Simulation summary

formula; space group; case; functional; substitution energy E_sub [eV]
tetragonal Ta3B2; #127; substitutional Se on the B site, 1 in 12; PBEsol; 2.2